r²SCAN run on TiCl3, sheet finished: lattice constant a = 6.173 Å, mean distance to the nearest neighbour = 2.424 Å, height between the outermost atoms = 2.770 Å
GGA-PBE run on CoAgO2 [P4/mmm], under 16 GPa (remark: not the ground state) finished: lattice constant a = 3.049 Å, lattice constant c = 4.470 Å, density = 7.944 g/cm³, mean distance to the nearest neighbour = 2.156 Å, shortest distance from Ag to its first shell of neighbours = 2.156 Å, longest distance from Ag to its first shell of neighbours = 2.235 Å
r²SCAN run on Nb2Hf3O10 [I4/mmm], biaxial ε∥ = +2.4%, (001) plane finished: lattice constant a = 3.638 Å, lattice constant c = 24.65 Å, density = 8.972 g/cm³, mean distance to the nearest neighbour = 2.192 Å, shortest distance from O to its first shell of neighbours = 2.183 Å, longest distance from O to its first shell of neighbours = 2.572 Å
PBE+U run on Ga8Ir3Eu2Tm [Immm] finished: lattice constant a = 4.285 Å, lattice constant b = 9.679 Å, lattice constant c = 12.89 Å
GGA-PBEsol run on GeSi5 [Pm] finished: lattice constant a = 6.695 Å, lattice constant b = 3.870 Å, lattice constant c = 9.470 Å, density = 2.884 g/cm³, mean distance to the nearest neighbour = 2.359 Å, β of the conventional cell = 90.03 °
GGA-PBEsol run on In2B3N5 [R3m] finished: lattice constant a = 2.932 Å, lattice constant c = 37.65 Å, density = 5.904 g/cm³, mean distance to the nearest neighbour = 1.683 Å
GGA-PBEsol run on GaAu4La2Sb [R-3m], biaxial ε∥ = -1.2%, (10-10) plane finished: lattice constant a = 5.102 Å, lattice constant c = 23.96 Å, density = 11.81 g/cm³, mean distance to the nearest neighbour = 2.884 Å, shortest distance from La to its first shell of neighbours = 2.960 Å, longest distance from La to its first shell of neighbours = 3.620 Å
GGA-PBEsol run on TiSrO3 [P4/mbm] finished: lattice constant a = 5.514 Å, lattice constant c = 3.899 Å, density = 5.141 g/cm³, mean distance to the nearest neighbour = 2.108 Å, shortest distance from Ti to another atom = 1.950 Å [observed: TiSrO3 (cubic perovskite, Pm-3m): density = 5.116 g/cm³ (X-ray density)]